tetragonal ordered Sn0.5Ge0.5O (space group P4/nmm, tetragonal) / LDA (remark: doubtful: it includes the strain energy of another functional's geometry) / formation energy -1.40 eV per atom
orthorhombic ordered NbGa0.75Al0.25 (space group Pmmm, orthorhombic) / RPBE / mean atomic volume 17.2 Å³ per atom